{"compound": "TaTiB₃", "space_group": "Cmcm", "method": "MACE-MPA-0 (machine-learned potential)", "K0 [GPa]": 311}